Computed values

DFT (PBE) run on rhombohedral Ni3PSn2Cl in R3m, +1% uniaxial strain along [11-20] finished: calculated VBM–CBM gap = 0.00 eV
DFT (PBEsol) run on Ta6SnGe in Pm-3, +1.5% biaxial strain in the (001) plane, other dimensions held finished: density of states within about 0.2 eV of the Fermi energy = 1.123 states/eV per atom, strain energy E_s = 9.991 meV atom⁻¹, mean in-plane normal stress in the tension-positive convention = 6.313 GPa
DFT (PBEsol) run on ZrTiSi2 in Pmmm finished: E_f = -0.60 eV/atom
PET-MAD-S 1.6 (machine-learned potential) run on CdP2 in Pna21 finished: relative energy vs. the P43212 polymorph = -1.00 meV atom⁻¹
DFT (PBEsol) run on TaNbMo2Co8 in P3m1, +2% uniaxial strain along [1-100] finished: calculated VBM–CBM gap = 0.00 eV
DFT-LDA run on rammelsbergite (NiAs2) in Pnnm finished: density of states within about 0.2 eV of the Fermi energy = 0.407 states/eV per atom
PBE+D3(BJ) run on trigonal MoWSe3Te in P3m1, -1.5% uniaxial strain along [1-100] finished: mean lateral strain ε_lat = 0.267 %
r2SCAN meta-GGA run on monoclinic SnPdAg2 in Pm finished: average volume per atom = 17.8 Å³ per atom